Relaxed structures from a DFT study of a Ga vacancy near the interface of pseudomorphic Al0.5Ga0.5N on GaN(0001)

They can include metastable forms and reference structures, such as a clean host or a free molecule. Learned potentials proposed many of the starting structures, and made any amorphous part.

A periodic cell (Al80Ga239N320, charge +3), relaxed in HSE06:
639
Lattice="12.7344 11.0283 0 -12.7344 11.0283 0 0 0 25.6158" pbc="T T T"
N 0.007 1.84 0.734
N -4.774 4.59 0.682
N -1.586 4.591 0.73
N 1.591 4.595 0.687
N 4.782 4.593 0.747
N -6.366 7.348 0.68
N -3.178 7.347 0.725
N 0.004 7.345 0.688
N 3.185 7.351 0.731
N 6.367 7.352 0.685
N -11.137 10.113 0.731
N -7.959 10.105 0.684
N -4.769 10.102 0.724
N -1.589 10.103 0.68
N 1.599 10.105 0.73
N 4.776 10.102 0.689
N 7.962 10.107 0.731
N 11.144 10.109 0.685
N -9.553 12.863 0.685
N -6.362 12.864 0.745
N -3.177 12.861 0.679
N 0.009 12.864 0.725
N 3.186 12.861 0.682
N 6.372 12.863 0.728
N 9.551 12.862 0.685
N -4.773 15.622 0.699
N -1.58 15.625 0.724
N 1.596 15.621 0.68
N 4.782 15.622 0.725
N -3.176 18.383 0.73
N 0.003 18.381 0.682
N 3.189 18.38 0.726
Ga -3.186 3.67 1.331
Ga 3.17 3.668 1.319
Ga -4.778 6.425 1.327
Ga -1.584 6.43 1.343
Ga 1.589 6.428 1.34
Ga 4.781 6.446 1.333
Ga -9.547 9.188 1.341
Ga -6.369 9.18 1.324
Ga -3.172 9.184 1.337
Ga 0.001 9.183 1.328
Ga 3.191 9.19 1.35
Ga 6.365 9.188 1.336
Ga 9.56 9.197 1.343
Ga -11.137 11.949 1.349
Ga -7.972 11.936 1.32
Ga -4.756 11.937 1.325
Ga -1.584 11.937 1.322
Ga 1.604 11.946 1.341
Ga 4.775 11.942 1.33
Ga 7.966 11.949 1.345
Ga 11.14 11.946 1.331
Ga -6.356 14.704 1.339
Ga -3.169 14.696 1.311
Ga 0.016 14.703 1.337
Ga 3.185 14.698 1.326
Ga 6.376 14.704 1.342
Ga -4.776 17.471 1.32
Ga -1.579 17.466 1.338
Ga 1.592 17.456 1.326
Ga 4.783 17.459 1.34
Ga -0.002 20.217 1.329
Ga 0.007 3.679 1.351
N -3.179 3.67 3.298
N 0.013 3.679 3.318
N 3.176 3.671 3.295
N -4.774 6.426 3.293
N -1.584 6.427 3.305
N 1.6 6.425 3.318
N 4.779 6.441 3.303
N -9.549 9.188 3.305
N -6.366 9.185 3.294
N -3.172 9.181 3.3
N 0.006 9.182 3.296
N 3.191 9.179 3.318
N 6.367 9.176 3.31
N 9.558 9.195 3.307
N -7.972 11.938 3.301
N -4.752 11.931 3.295
N -1.581 11.938 3.29
N 1.603 11.939 3.303
N 4.779 11.937 3.297
N 7.964 11.941 3.307
N 11.148 11.949 3.299
N -11.13 11.955 3.318
N -3.159 14.695 3.286
N 0.016 14.699 3.3
N 3.19 14.697 3.293
N 6.375 14.699 3.303
N -4.774 17.475 3.301
N -1.583 17.463 3.304
N 1.594 17.457 3.293
N 4.78 17.458 3.301
N 0.005 20.221 3.298
N -6.353 14.699 3.358
Ga 0.001 1.838 3.933
Ga -4.77 4.589 3.928
Ga -1.59 4.59 3.93
Ga 4.743 4.612 3.854
Ga -6.363 7.342 3.924
Ga -3.18 7.34 3.921
Ga 0.001 7.349 3.93
Ga 3.186 7.349 3.948
Ga 6.361 7.35 3.943
Ga -11.139 10.112 3.928
Ga -7.959 10.091 3.922
Ga -4.765 10.085 3.914
Ga -1.581 10.1 3.922
Ga 1.597 10.102 3.928
Ga 4.779 10.107 3.936
Ga 7.959 10.107 3.93
Ga 11.15 10.115 3.928
Ga -6.357 12.807 3.854
Ga -9.551 12.876 3.943
Ga -3.161 12.855 3.911
Ga 0.014 12.859 3.919
Ga 3.193 12.862 3.928
Ga 6.37 12.862 3.927
Ga 9.553 12.863 3.932
Ga -4.717 15.645 3.859
Ga -1.563 15.625 3.915
Ga 1.607 15.621 3.923
Ga 4.782 15.617 3.923
Ga -3.168 18.392 3.919
Ga 0.012 18.385 3.925
Ga 3.187 18.373 3.921
Ga 1.595 4.593 3.952
N 0.011 1.842 5.899
N -4.768 4.589 5.891
N -1.577 4.587 5.897
N 1.634 4.587 5.94
N 4.792 4.585 5.866
N -6.364 7.349 5.888
N -3.181 7.343 5.885
N 0.002 7.346 5.892
N 3.21 7.316 5.937
N 6.342 7.311 5.938
N -11.133 10.13 5.898
N -7.954 10.111 5.891
N -4.768 10.099 5.885
N -1.585 10.103 5.886
N 1.603 10.091 5.895
N 4.778 10.093 5.9
N 7.948 10.089 5.899
N 11.148 10.112 5.892
N -6.35 12.831 5.881
N -9.529 12.91 5.939
N -3.169 12.861 5.883
N 0.012 12.858 5.886
N 3.192 12.858 5.891
N 6.369 12.857 5.89
N 9.552 12.857 5.895
N -4.734 15.627 5.883
N -1.574 15.624 5.885
N 1.604 15.623 5.886
N 4.782 15.619 5.887
N -3.179 18.378 5.89
N 0.009 18.389 5.891
N 3.187 18.381 5.886
Ga -6.337 14.688 6.035
Ga -3.179 3.669 6.522
Ga 0.012 3.676 6.532
Ga -4.774 6.424 6.517
Ga -1.593 6.425 6.521
Ga 1.58 6.438 6.536
Ga -9.554 9.185 6.511
Ga -6.363 9.179 6.511
Ga -3.171 9.174 6.509
Ga 0.005 9.184 6.52
Ga 3.192 9.174 6.531
Ga 6.358 9.173 6.532
Ga 9.556 9.198 6.512
Ga -7.963 11.935 6.499
Ga -4.74 11.923 6.49
Ga -1.569 11.935 6.513
Ga 1.606 11.935 6.518
Ga 4.781 11.939 6.523
Ga 7.957 11.938 6.522
Ga -11.134 11.967 6.532
Ga 11.148 11.951 6.522
Ga -3.141 14.689 6.49
Ga 0.025 14.696 6.507
Ga 3.196 14.698 6.517
Ga 6.372 14.697 6.519
Ga -4.764 17.474 6.499
Ga -1.576 17.466 6.511
Ga 1.599 17.459 6.515
Ga 4.777 17.455 6.516
Ga 0.008 20.23 6.519
Ga 3.239 3.715 6.575
Ga 4.769 6.366 6.573
N -3.175 3.666 8.481
N 0.049 3.691 8.494
N -4.782 6.43 8.477
N -1.604 6.427 8.482
N 1.545 6.458 8.487
N 3.196 9.134 8.493
N 6.332 9.093 8.494
N -9.563 9.195 8.474
N -6.369 9.199 8.477
N -3.172 9.181 8.474
N -0.004 9.195 8.479
N 9.55 9.201 8.476
N -4.749 11.948 8.462
N -1.586 11.948 8.474
N 1.603 11.928 8.48
N 4.779 11.919 8.482
N 7.951 11.918 8.484
N -11.08 12.029 8.497
N -7.959 11.965 8.464
N 11.161 11.96 8.482
N -3.162 14.687 8.459
N 0.021 14.691 8.472
N 3.192 14.695 8.477
N 6.37 14.694 8.481
N -4.785 17.457 8.464
N -1.591 17.466 8.479
N 1.59 17.461 8.475
N 4.771 17.462 8.479
N 0.014 20.247 8.48
N 3.406 3.931 8.653
N 4.666 6.111 8.655
Ga 0.01 1.857 9.128
Ga -4.773 4.587 9.113
Ga -1.589 4.591 9.12
Ga -6.371 7.34 9.113
Ga -3.193 7.335 9.118
Ga -0.04 7.37 9.125
Ga -4.75 10.049 9.118
Ga -11.131 10.148 9.118
Ga -7.983 10.06 9.116
Ga -1.585 10.11 9.116
Ga 1.595 10.092 9.12
Ga 4.769 10.087 9.125
Ga 7.934 10.08 9.119
Ga 11.15 10.128 9.116
Ga -3.15 12.853 9.13
Ga 0.018 12.852 9.116
Ga 3.193 12.857 9.114
Ga 6.364 12.855 9.118
Ga 9.547 12.856 9.115
Ga -1.517 15.632 9.116
Ga 1.614 15.622 9.113
Ga 4.78 15.617 9.115
Ga -3.149 18.43 9.119
Ga 0.018 18.402 9.112
Ga 3.178 18.373 9.115
Ga 1.588 4.667 9.158
N 4.632 4.676 9.177
Ga 3.117 7.315 9.161
Ga 6.333 7.259 9.154
Ga -6.354 12.506 9.221
Ga -9.488 12.947 9.154
Ga -4.449 15.795 9.217
N 4.676 4.651 10.732
N -4.782 15.631 11.047
N -0.009 1.845 11.079
N -4.783 4.598 11.067
N -1.611 4.598 11.076
N 1.55 4.624 11.089
N 6.351 7.34 11.075
N -6.374 7.362 11.066
N -3.203 7.358 11.074
N -0.027 7.366 11.076
N 3.133 7.371 11.094
N -11.146 10.124 11.071
N -7.962 10.126 11.062
N -4.788 10.123 11.068
N -1.603 10.118 11.068
N 1.575 10.114 11.076
N 4.766 10.107 11.074
N 7.943 10.096 11.072
N 11.138 10.112 11.067
N -9.548 12.891 11.077
N -6.38 12.871 11.055
N -3.185 12.873 11.068
N -0.008 12.87 11.071
N 3.181 12.868 11.069
N 6.359 12.862 11.074
N 9.544 12.864 11.068
N -1.606 15.625 11.066
N 1.589 15.629 11.066
N 4.768 15.625 11.072
N -3.198 18.376 11.067
N -0.003 18.389 11.064
N 3.175 18.387 11.071
Ga -6.423 14.74 11.576
Ga -3.202 3.673 11.717
Ga -0.033 3.681 11.721
Ga 3.128 3.702 11.665
Ga -4.79 6.431 11.719
Ga -1.613 6.437 11.714
Ga 1.544 6.455 11.747
Ga 4.727 6.465 11.652
Ga -9.561 9.192 11.71
Ga -6.377 9.187 11.721
Ga -3.186 9.191 11.713
Ga -0.016 9.199 11.726
Ga 3.166 9.214 11.72
Ga 6.35 9.198 11.722
Ga 9.547 9.201 11.71
Ga -7.996 11.94 11.744
Ga -4.749 11.945 11.732
Ga -1.585 11.944 11.725
Ga 4.768 11.95 11.72
Ga 7.952 11.947 11.705
Ga 11.13 11.949 11.72
Ga -11.158 11.956 11.711
Ga 1.591 11.954 11.708
Ga -3.168 14.687 11.742
Ga 0.007 14.706 11.709
Ga 3.18 14.704 11.717
Ga 6.362 14.705 11.706
Ga -4.788 17.494 11.743
Ga -1.588 17.47 11.708
Ga 1.586 17.463 11.717
Ga 4.77 17.463 11.706
Ga -0.006 20.225 11.716
N -6.375 14.746 13.54
N 3.155 3.679 13.625
N 4.789 6.437 13.598
N -3.223 3.659 13.68
N 0.02 3.698 13.662
N -4.816 6.42 13.68
N 1.543 6.426 13.692
N -1.575 6.455 13.661
N -9.525 9.216 13.654
N -6.406 9.181 13.677
N -3.165 9.217 13.658
N -0.042 9.18 13.685
N 3.205 9.212 13.663
N 6.326 9.169 13.676
N 9.574 9.207 13.654
N -7.996 11.938 13.677
N -1.632 11.937 13.681
N 4.738 11.931 13.681
N 11.106 11.931 13.68
N -11.116 11.975 13.653
N -4.756 11.978 13.657
N 1.614 11.969 13.657
N 7.982 11.962 13.655
N -3.229 14.692 13.676
N 0.02 14.727 13.655
N 3.146 14.69 13.679
N 6.39 14.723 13.656
N -4.815 17.447 13.674
N 1.555 17.449 13.677
N -1.569 17.483 13.652
N 4.798 17.484 13.655
N -0.034 20.207 13.677
Al -4.801 15.625 14.24
Ga -0.009 1.843 14.286
Al -4.786 4.596 14.268
Ga -1.604 4.601 14.288
Al 1.577 4.603 14.26
Ga 4.763 4.605 14.267
Al -6.377 7.353 14.268
Ga -3.195 7.357 14.286
Al -0.021 7.36 14.278
Ga 3.173 7.358 14.274
Al 6.347 7.352 14.254
Ga -11.146 10.117 14.283
Al -7.968 10.109 14.273
Ga -4.784 10.112 14.289
Al -1.603 10.114 14.274
Ga 1.583 10.117 14.289
Al 4.765 10.114 14.271
Ga 7.953 10.112 14.283
Al 11.136 10.112 14.268
Al -9.563 12.88 14.256
Ga -6.378 12.891 14.258
Al -3.188 12.869 14.277
Ga -0.001 12.872 14.286
Al 3.177 12.869 14.269
Ga 6.363 12.87 14.282
Al 9.54 12.867 14.268
Ga -1.592 15.633 14.287
Al 1.586 15.627 14.268
Ga 4.772 15.627 14.281
Ga -3.183 18.388 14.287
Al -0.005 18.385 14.267
Ga 3.18 18.385 14.282
N 6.32 7.33 16.143
N -9.589 12.86 16.145
N -4.828 15.601 16.131
N 0.022 1.857 16.235
N -4.814 4.58 16.16
N -1.57 4.615 16.238
N 1.558 4.577 16.15
N 4.799 4.614 16.212
N -6.407 7.34 16.16
N -0.041 7.338 16.166
N -3.163 7.375 16.237
N 3.21 7.367 16.225
N -11.119 10.132 16.233
N -7.998 10.099 16.159
N -4.756 10.134 16.235
N -1.633 10.096 16.163
N 1.613 10.128 16.239
N 4.737 10.091 16.16
N 7.98 10.124 16.234
N 11.103 10.091 16.159
N 3.145 12.85 16.16
N 9.512 12.848 16.16
N -6.346 12.899 16.209
N -3.224 12.853 16.16
N 0.022 12.886 16.236
N 6.39 12.884 16.235
N -1.574 15.643 16.234
N 1.551 15.608 16.159
N 4.798 15.643 16.234
N -3.165 18.396 16.233
N -0.04 18.365 16.158
N 3.206 18.402 16.234
Ga -3.201 3.672 16.81
Al -0.001 3.682 16.803
Ga 3.167 3.676 16.809
Ga -4.792 6.43 16.81
Al -1.596 6.439 16.808
Ga 1.576 6.43 16.806
Al 4.773 6.438 16.803
Al -9.552 9.197 16.805
Ga -6.384 9.188 16.812
Al -3.186 9.198 16.808
Ga -0.017 9.189 16.814
Al 3.184 9.195 16.803
Ga 6.35 9.184 16.806
Al 9.549 9.195 16.805
Ga -1.606 11.946 16.813
Ga 4.761 11.945 16.809
Ga 11.126 11.943 16.81
Al -11.143 11.956 16.802
Ga -7.975 11.951 16.801
Al -4.779 11.958 16.8
Al 1.593 11.954 16.807
Al 7.958 11.951 16.804
Al -6.372 14.713 16.803
Ga -3.206 14.705 16.805
Al 0 14.711 16.806
Ga 3.169 14.702 16.809
Al 6.367 14.709 16.804
Ga -4.798 17.455 16.799
Al -1.592 17.468 16.806
Ga 1.577 17.459 16.809
Al 4.774 17.467 16.804
Ga -0.015 20.217 16.809
N 0.032 3.698 18.694
N -1.563 6.455 18.698
N 4.805 6.451 18.692
N -9.52 9.214 18.695
N -3.156 9.214 18.698
N 3.213 9.208 18.694
N 9.581 9.21 18.696
N -11.109 11.971 18.693
N -4.75 11.973 18.691
N 1.621 11.968 18.697
N 7.989 11.966 18.696
N -6.339 14.727 18.691
N 0.028 14.727 18.696
N 6.397 14.725 18.696
N -1.563 17.483 18.696
N 4.805 17.484 18.695
N -3.219 3.658 18.766
N 3.15 3.662 18.762
N -4.812 6.417 18.765
N 1.557 6.416 18.762
N -6.403 9.176 18.765
N -0.037 9.174 18.767
N 6.331 9.169 18.762
N -7.993 11.935 18.757
N -1.63 11.933 18.767
N 4.74 11.929 18.765
N 11.108 11.93 18.765
N -3.224 14.691 18.759
N 3.148 14.688 18.764
N -4.814 17.442 18.756
N 1.556 17.446 18.764
N -0.035 20.203 18.764
Ga 0.005 1.845 19.336
Al -4.785 4.592 19.336
Ga -1.588 4.601 19.337
Al 1.582 4.594 19.336
Ga 4.779 4.602 19.341
Al 6.357 7.349 19.336
Al -6.377 7.35 19.336
Ga -3.181 7.359 19.338
Al -0.01 7.35 19.336
Ga 3.188 7.358 19.338
Ga -11.138 10.117 19.336
Al -7.969 10.11 19.334
Ga -4.772 10.118 19.337
Al -1.602 10.108 19.338
Ga 1.597 10.115 19.337
Al 4.766 10.106 19.334
Ga 7.963 10.114 19.336
Al 11.133 10.107 19.336
Al -9.56 12.866 19.336
Ga -6.364 12.875 19.339
Al -3.196 12.867 19.335
Ga 0.005 12.873 19.338
Al 3.175 12.864 19.336
Ga 6.372 12.872 19.337
Al 9.541 12.863 19.336
Al -4.787 15.622 19.337
Ga -1.589 15.63 19.336
Al 1.583 15.622 19.335
Ga 4.78 15.629 19.336
Ga -3.181 18.386 19.335
Al -0.009 18.38 19.336
Ga 3.188 18.387 19.336
N -4.812 4.575 21.228
N 1.557 4.575 21.229
N -6.404 7.333 21.228
N -0.035 7.332 21.228
N 6.33 7.33 21.229
N -7.996 10.093 21.227
N -1.628 10.089 21.229
N 4.739 10.088 21.227
N 11.106 10.09 21.229
N -9.586 12.848 21.229
N -3.222 12.848 21.228
N 3.148 12.846 21.228
N 9.515 12.846 21.229
N -4.814 15.604 21.23
N 1.555 15.604 21.227
N -0.037 18.362 21.227
N 0.029 1.856 21.296
N -1.562 4.612 21.297
N 4.805 4.613 21.301
N -3.155 7.37 21.298
N 3.213 7.369 21.298
N -11.114 10.129 21.297
N -4.747 10.129 21.298
N 1.622 10.126 21.297
N 7.987 10.126 21.297
N -6.339 12.886 21.3
N 0.029 12.884 21.297
N 6.396 12.883 21.297
N -1.565 15.641 21.297
N 4.804 15.641 21.296
N -3.157 18.398 21.297
N 3.212 18.4 21.296
Ga -3.195 3.67 21.864
Al 0.004 3.679 21.867
Ga 3.171 3.672 21.868
Ga -4.787 6.427 21.863
Al -1.587 6.436 21.866
Ga 1.58 6.428 21.865
Al 4.779 6.437 21.869
Al -9.548 9.194 21.865
Ga -6.379 9.185 21.862
Al -3.179 9.193 21.865
Ga -0.01 9.184 21.864
Al 3.188 9.193 21.866
Ga 6.356 9.186 21.864
Al 9.554 9.194 21.866
Ga -7.971 11.942 21.866
Ga -1.602 11.942 21.862
Al 1.597 11.95 21.865
Ga 4.765 11.941 21.864
Ga 11.131 11.942 21.865
Al -11.14 11.951 21.866
Al -4.772 11.951 21.867
Al 7.963 11.95 21.866
Al -6.363 14.708 21.871
Ga -3.195 14.7 21.865
Al 0.005 14.708 21.864
Ga 3.173 14.699 21.863
Al 6.371 14.707 21.865
Ga -4.787 17.457 21.867
Al -1.588 17.466 21.864
Ga 1.581 17.456 21.863
Al 4.779 17.464 21.864
Ga -0.011 20.214 21.864
N -3.216 3.655 23.825
N 0.037 3.695 23.764
N 3.152 3.658 23.832
N -4.808 6.412 23.824
N 1.559 6.413 23.826
N -1.554 6.451 23.764
N 4.811 6.451 23.77
N -9.516 9.211 23.762
N -6.401 9.169 23.824
N -3.147 9.208 23.762
N -0.031 9.168 23.826
N 3.221 9.208 23.764
N 6.334 9.17 23.826
N 9.587 9.211 23.764
N -7.991 11.928 23.83
N -1.623 11.926 23.823
N 4.743 11.925 23.825
N 11.111 11.928 23.826
N -11.107 11.968 23.764
N -4.741 11.967 23.767
N 1.629 11.965 23.762
N 7.995 11.966 23.763
N -6.331 14.724 23.773
N -3.217 14.686 23.829
N 0.037 14.724 23.761
N 3.152 14.683 23.823
N 6.404 14.722 23.762
N -4.808 17.441 23.831
N 1.559 17.442 23.823
N -1.555 17.483 23.762
N 4.811 17.481 23.761
N -0.032 20.2 23.825
Ga 0.006 1.842 24.39
Al -4.778 4.59 24.395
Ga -1.586 4.596 24.388
Al 1.586 4.594 24.397
Ga 4.781 4.598 24.392
Al -6.37 7.347 24.393
Al -0.002 7.348 24.398
Ga -3.177 7.351 24.384
Ga 3.186 7.356 24.387
Al 6.365 7.353 24.395
Ga -11.137 10.113 24.387
Al -7.962 10.104 24.394
Ga -4.769 10.106 24.381
Al -1.593 10.104 24.393
Ga 1.599 10.111 24.387
Al 4.773 10.106 24.399
Ga 7.964 10.113 24.388
Al 11.141 10.108 24.396
Al -9.556 12.863 24.395
Ga -6.361 12.867 24.39
Al -3.182 12.862 24.39
Ga 0.009 12.868 24.383
Al 3.183 12.863 24.395
Ga 6.374 12.868 24.387
Al 9.548 12.863 24.397
Al -4.776 15.622 24.4
Ga -1.58 15.628 24.381
Al 1.592 15.621 24.393
Ga 4.783 15.624 24.384
Ga -3.175 18.386 24.385
Al 0 18.38 24.394
Ga 3.19 18.382 24.384
